DFT results

r2SCAN run on orthorhombic BaCO3 (Pnma) finished: Ba-projected mean phonon frequency = 102 cm^-1, C-projected mean phonon frequency = 996 cm^-1, O-projected mean phonon frequency = 475 cm^-1